At the r2SCAN+SOC level, substitutional As on the Si site in ordered TaNiGe0.5Si0.5 in Pmc2_1, No. 26 (1 out of 4) (remark: doubtful: it includes the strain energy of another functional's geometry) shows a substitution energy of 0.64 eV.

At the r2SCAN+D3(BJ)-ATM level, substitutional Ag on the Cu site in InCuTe2 in I-42d, No. 122 (1 out of 8) shows a substitution energy of 0.07 eV.

According to HSE06, a (110) slab of rutile PbO2 (10.6 Å thick) has a theoretical band gap of 0.68 eV. Experiment gives bulk PbO2 (β, P42/mnm) an optical gap of 1.7 eV.

At the r2SCAN level, substitutional Ca on the In site in rhombohedral In2O3 (1 out of 16) shows a substitution energy of -0.52 eV.

According to TM, 15R-SiC in R3m has a theoretical widest gap near the Fermi level of 1.889 eV and a theoretical gap between filled and empty levels of 1.889 eV. In experiments on it, the band gap is 2.9 eV (15R, 300 K).

At the PBEsol+DMFT level, VTa2O6 in P4_2/mnm, No. 136 (remark: not the ground state) shows a largest lasting moment of a d shell in the paramagnet of 2.906 μB and a largest instantaneous moment of a d shell of 3.001 μB.

At the r2SCAN+D3(BJ) level, the (11-20) surface of TiV2C2 in R-3m (8.8 Å film) shows a density of states within about 0.2 eV of the Fermi level of 0.557 states/eV per atom.

At the r2SCAN+D3(BJ) level, a neutral Pd interstitial in Sn3PdBa in I4mm, No. 107 (25-atom cell, μ_i = μ_i(pure element)) (remark: doubtful: it includes the strain energy of another functional's geometry) shows a formation energy of -0.16 eV.

According to PET-OMAD-S (machine-learned potential), a (10-10) slab of PtScY in P-62m, No. 189 (6.1 Å thick) has a surface energy of 1.27 J/m².

At the HSE06 level, the (010) surface of Mo3CoNi2Si3 in Imm2 (4.0 Å film) (remark: doubtful: it includes the strain energy of another functional's geometry) shows a surface energy of 2.05 J/m².

At the LDA level, a (001) slab of CuHf2Si4 in Cmcm, No. 63 (9.1 Å thick) shows a work function of 4.44 eV.

At the r2SCAN level, a (110) slab of AlLuSi in Cmcm, No. 63 (14.7 Å thick) shows a density of states within about 0.2 eV of the Fermi level of 0.383 states/eV per atom.